Calculated properties

Within HSE, NbNi₂Si₂ [I4/mmm, no. 139] is found to have a single-crystal elastic constant C33 of 341.5 GPa, a single-crystal elastic constant C44 of 99.58 GPa, a polycrystalline Poisson's ratio ν (Hill average) of 0.303, a polycrystalline P-wave velocity of 6.978 km s⁻¹, a transverse sound velocity vt of the polycrystalline aggregate of 3.707 km s⁻¹ and a Debye temperature from elastic constants of 529.2 K.